Simulation summary

| crystal | case | functional | remark | estimated outward kinetic energy E_k retained by the tungsten atom after ejection by a recoil of 8.911 eV [eV] | estimated outward kinetic energy E_k retained by the tungsten atom after ejection by a recoil of 11.26 eV [eV] |
|---|---|---|---|---|---|
| bare W(100) | recoil ejection of W from the surface, kick along the outward normal to the W atom, which has 9 W-W bonds to the surface and is outermost, 0.80 nm² cell at 0 K | r2SCAN molecular dynamics | not checked against measurements; r2SCAN probably overstates the slab's magnetism; the free atom's calculated spin isn't the real one's | 0.35 | 2.88 |